Computed values

the gas-phase reaction Sn(CH3)4 + N2H4 → Sn(NH2NH)(CH3)3 + CH4 was studied in ωB97X-D3(BJ), where its activation entropy at 298 K and 1 bar (from separated reactants, singlet path) equals -142.9 J/(mol K) and its zero-point contribution to the activation enthalpy (from separated reactants, singlet path) equals -9.7 kJ/mol. Within ωB97X-D3(BJ), gas-phase protolytic ligand exchange between Al(CH3)2Cl and CH3C(O)OH forming Al(CH3C(O)O)(CH3)2 and HCl is found to have an activation entropy at 298 K and 1 bar (from separated reactants, singlet path) of -170.3 J/(mol K) and a zero-point contribution to the activation enthalpy (from separated reactants, singlet path) of -6.3 kJ/mol. Within ωB97X-D3(BJ), the gas-phase abstraction Mo(PhMe)2 + OH → Mo(cyclo[C(CH2)CHCHCHCHCH])(PhMe) + H2O is found to have an activation entropy at 298 K and 1 bar (from separated reactants, doublet path) of -139.3 J/(mol K) and a zero-point contribution to the activation enthalpy (from separated reactants, doublet path) of -1.1 kJ/mol. Within ωB97X-D3(BJ), the gas-phase reaction Al(CH3)2(NH2) + NH3 → Al(CH3)(NH2)2 + CH4 is found to have an activation entropy at 298 K and 1 bar (from separated reactants, singlet path) of -137.4 J/(mol K) and a zero-point contribution to the activation enthalpy (from separated reactants, singlet path) of -4.5 kJ/mol. Within ωB97X-D3(BJ) (ωB97X-V for some structures), the oxidative addition Ru(C6H6)(g) + HBr(g) → RuH(C6H6)Br(g) (remark: spin-contaminated) is found to have an activation entropy at 298 K and 1 bar (from separated reactants, singlet path) of -110.6 J/(mol K) and a zero-point contribution to the activation enthalpy (from separated reactants, singlet path) of 1.2 kJ/mol. Within ωB97X-D3(BJ), the gas-phase protolysis TaH3Cp2 + CH3OH → TaH2(CH3O)Cp2 + H2 is found to have an activation entropy at 298 K and 1 bar (from separated reactants, singlet path) of -165.8 J/(mol K) and a zero-point contribution to the activation enthalpy (from separated reactants, singlet path) of -3.7 kJ/mol. the gas-phase ligand exchange Si(OCH3)4 + GeH4 → SiH(OCH3)3 + GeH3OCH3 was studied in ωB97X-D3(BJ), where its activation entropy at 298 K and 1 bar (from separated reactants, singlet path) equals -171.5 J/(mol K) and its zero-point contribution to the activation enthalpy (from separated reactants, singlet path) equals 10.4 kJ/mol. Within ωB97X-D3(BJ), the gas-phase reaction MoCp2 + SiF(OH)(OSiH3)2 → MoH(OSiF(OSiH3)2)Cp2 (second reactant: a molecular model of a silanol beside a fluoride; surface modeled: silica) is found to have an activation entropy at 298 K and 1 bar (from separated reactants, triplet path) of -211.5 J/(mol K) and a zero-point contribution to the activation enthalpy (from separated reactants, triplet path) of -0.6 kJ/mol. the gas-phase protolysis Ti(N(CH3)2)3Cp + N2H4 → Ti(N(CH3)2)2(NH2NH)Cp + HN(CH3)2 was studied in ωB97X-D3(BJ), where its activation entropy at 298 K and 1 bar (from separated reactants, singlet path) equals -218.6 J/(mol K) and its zero-point contribution to the activation enthalpy (from separated reactants, singlet path) equals 2.8 kJ/mol. Within ωB97X-D3(BJ), the ligand redistribution RuF5(g) + SiH(CH3)3(g) → RuHF4(g) + SiF(CH3)3(g) is found to have an activation entropy at 298 K and 1 bar (from separated reactants, quartet path) of -176.2 J/(mol K) and a zero-point contribution to the activation enthalpy (from separated reactants, quartet path) of 4.9 kJ/mol. the gas-phase ligand exchange GeH4 + Al(N(CH3)2)3 → GeH3N(CH3)2 + AlH(N(CH3)2)2 was studied in ωB97X-D3(BJ), where its activation entropy at 298 K and 1 bar (from separated reactants, singlet path) equals -154.4 J/(mol K) and its zero-point contribution to the activation enthalpy (from separated reactants, singlet path) equals 7.1 kJ/mol. the gas-phase protolysis HfCl3F + HCl → HfCl4 + HF was studied in ωB97X-D3(BJ), where its activation entropy at 298 K and 1 bar (from separated reactants, singlet path) equals -142.3 J/(mol K) and its zero-point contribution to the activation enthalpy (from separated reactants, singlet path) equals 0.9 kJ/mol. Within ωB97X-D3(BJ), the ligand redistribution PtF6(g) + Ga(CH3)3(g) → Pt(CH3)F5(g) + Ga(CH3)2F(g) is found to have an activation entropy at 298 K and 1 bar (from separated reactants, triplet path) of -107.6 J/(mol K) and a zero-point contribution to the activation enthalpy (from separated reactants, triplet path) of -13.0 kJ/mol. the gas-phase reaction TiCl2F2 + HF → TiClF3 + HCl was studied in ωB97X-D3(BJ), where its activation entropy at 298 K and 1 bar (from separated reactants, singlet path) equals -138.6 J/(mol K) and its zero-point contribution to the activation enthalpy (from separated reactants, singlet path) equals -3.2 kJ/mol. the gas-phase silylation Hf(N(CH3)2)4 + SiHCl3 → Hf(N(CH3)2)3(SiCl3) + HN(CH3)2 was studied in ωB97X-D3(BJ), where its activation entropy at 298 K and 1 bar (from separated reactants, singlet path) equals -178.4 J/(mol K) and its zero-point contribution to the activation enthalpy (from separated reactants, singlet path) equals -0.6 kJ/mol. the gas-phase abstraction B(CH3)3 + OH → B(CH2)(CH3)2 + H2O was studied in ωB97X-D3(BJ), where its activation entropy at 298 K and 1 bar (from separated reactants, doublet path) equals -117.0 J/(mol K) and its zero-point contribution to the activation enthalpy (from separated reactants, doublet path) equals -2.9 kJ/mol. the gas-phase silylation MoO2I2 + Si2Cl6 → MoO2(SiCl3)I + SiCl3I was studied in ωB97X-D3(BJ), where its activation entropy at 298 K and 1 bar (from separated reactants, singlet path) equals -202.5 J/(mol K) and its zero-point contribution to the activation enthalpy (from separated reactants, singlet path) equals 1.5 kJ/mol. the gas-phase reaction Hf(CH3O)Cl3 + CH3OH → Hf(CH3O)2Cl2 + HCl was studied in ωB97X-D3(BJ), where its activation entropy at 298 K and 1 bar (from separated reactants, singlet path) equals -155.4 J/(mol K) and its zero-point contribution to the activation enthalpy (from separated reactants, singlet path) equals -7.9 kJ/mol. the gas-phase reaction GeH4 + H2O2 → GeH3OOH + H2 was studied in ωB97X-D3(BJ), where its activation entropy at 298 K and 1 bar (from separated reactants, singlet path) equals -126.7 J/(mol K) and its zero-point contribution to the activation enthalpy (from separated reactants, singlet path) equals -6.9 kJ/mol. the gas-phase abstraction Rh(EtCp)(cod) + CH3 → Rh(cyclo[C(CH2CH2)CHCHCHCH])(cod) + CH4 (cod: 1,5-cyclooctadiene) was studied in ωB97X-D3(BJ), where its activation entropy at 298 K and 1 bar (from separated reactants, doublet path) equals -144.5 J/(mol K) and its zero-point contribution to the activation enthalpy (from separated reactants, doublet path) equals -3.0 kJ/mol. Within ωB97X-D3(BJ), gas-phase abstraction from GeH4 by atomic oxygen to form GeH3 and OH is found to have an activation entropy at 298 K and 1 bar (from separated reactants, triplet path) of -84.7 J/(mol K) and a zero-point contribution to the activation enthalpy (from separated reactants, triplet path) of -4.1 kJ/mol.